According to PBEsol, WO3 (space group Pm-3m) (-1.2% uniaxial strain along [111]) has an E$_{strained}$ − E$_{unstrained}$ of 1.228 meV per atom and a uniaxial stress (tension positive) of -2.235 GPa.
At the SevenNet-0 (machine-learned potential) level, PdAu4Cu3Sn4 (space group C2/m) (-3.6% uniaxial strain along [001], other dimensions held) shows an E$_{strained}$ − E$_{unstrained}$ of 9.184 meV per atom and a uniaxial stress (tension positive) of -4.518 GPa.
At the Stillinger-Weber (force field) level, CdHg2Zn2S5 (space group Imm2) (+1.5% biaxial strain in the (010) plane, other dimensions held) shows an E$_{strained}$ − E$_{unstrained}$ of 5.133 meV per atom and a mean in-plane stress (negative in compression) of 2.362 GPa.
At the PW91 level, HfZrO4 (space group P-4m2) (-3% uniaxial strain along [001], other dimensions held) shows an E$_{strained}$ − E$_{unstrained}$ of 10.45 meV per atom and a uniaxial stress (tension positive) of -10.13 GPa.
According to Stillinger-Weber (force field), Cd6S3Se2Te (space group Cm) (+1% uniaxial strain along [100]) has an E$_{strained}$ − E$_{unstrained}$ of 0.722 meV per atom and a uniaxial stress (tension positive) of 0.845 GPa.
According to PET-OMat-S (machine-learned potential), Mo$_{2}$Gd$_{2}$O$_{7}$ (space group Fd-3m) (+1% [001] uniaxial strain, lateral dimensions fixed) has an E$_{strained}$ − E$_{unstrained}$ of 1.166 meV per atom and a uniaxial stress (tension positive) of 2.790 GPa.
According to PET-MAD-S 1.6 (machine-learned potential), Mo$_{2}$W$_{2}$BP (space group P2$_{1}$) (+1% [100] uniaxial strain) has an E$_{strained}$ − E$_{unstrained}$ of 1.619 meV per atom and a uniaxial stress (tension positive) of 3.615 GPa.
According to PBEsol, Nb2O2F3 (space group C2/c) (+3% biaxial strain in the (001) plane, other dimensions held) has an E$_{strained}$ − E$_{unstrained}$ of 16.95 meV per atom and a mean in-plane stress (negative in compression) of 7.122 GPa.
According to PBE+D3(BJ), MoTi$_{3}$S$_{8}$ (space group P-6m2) (+2.4% [11-20] uniaxial strain, lateral dimensions fixed) has an E$_{strained}$ − E$_{unstrained}$ of 4.913 meV per atom and a uniaxial stress (tension positive) of 3.814 GPa.
At the SevenNet-0+D3(BJ) (machine-learned potential) level, TaBiBa$_{2}$O$_{6}$ (space group R-3) ((0001) in-plane biaxial strain of -0.8%) shows an E$_{strained}$ − E$_{unstrained}$ of 1.304 meV per atom and a mean in-plane stress (negative in compression) of -1.624 GPa.
At the PET-OMat-S+D3(BJ) (machine-learned potential) level, TiZrSr$_{2}$O$_{6}$ (space group Fm-3m) ((111) in-plane biaxial strain of +1%) shows an E$_{strained}$ − E$_{unstrained}$ of 2.490 meV per atom and a mean in-plane stress (negative in compression) of 3.003 GPa.
At the PET-MAD-S 1.6+D3(BJ) (machine-learned potential) level, In2GaAlN4 (space group No. 156) (uniaxially strained by -2.4% along [0001]) shows an E$_{strained}$ − E$_{unstrained}$ of 6.327 meV per atom and a uniaxial stress (tension positive) of -6.388 GPa.
At the vdW-DF-C09 level, GaIn$_{2}$PAs$_{2}$ (space group Imm2) ((100) in-plane biaxial strain of +1.5%) shows an E$_{strained}$ − E$_{unstrained}$ of 4.350 meV per atom and a mean in-plane stress (negative in compression) of 1.790 GPa.
At the MEAM (force field) level, hcp Y (space group P6$_{3}$/mmc) (+1.5% [11-20] uniaxial strain) shows an E$_{strained}$ − E$_{unstrained}$ of 1.375 meV per atom and a uniaxial stress (tension positive) of 0.877 GPa.
According to PET-MAD-S 1.6+D3(BJ) (machine-learned potential), AlGa$_{2}$InP$_{4}$ (space group Cm) (shear strain of +1.5% between the [010] and [001] directions) has an E$_{strained}$ − E$_{unstrained}$ of 0.672 meV per atom and a shear stress component of 0.657 GPa.
According to MACE-MPA-0 (machine-learned potential), Nb$_{2}$TaHfC$_{4}$ (space group C2/m) ((001) in-plane biaxial strain of -2%) has an E$_{strained}$ − E$_{unstrained}$ of 20.70 meV per atom and a mean in-plane stress (negative in compression) of -14.74 GPa.